Simulation summary

According to DFT-r2SCAN, Ca₂SnPbAsP [P4mm] (biaxially strained by +1% in the (001) plane) has a density of states within about 0.2 eV of the Fermi level of 0.232 states/eV per atom, an energy relative to the unstrained cell of 2.000 meV/atom and a mean in-plane stress, positive in tension of 1.133 GPa. According to DFT-HSE06, Y₂Al₃ [Cmcm] (lattice parameters set to Y₂Ga₃ values) has a density of states within about 0.2 eV of the Fermi level of 0.488 states/eV per atom.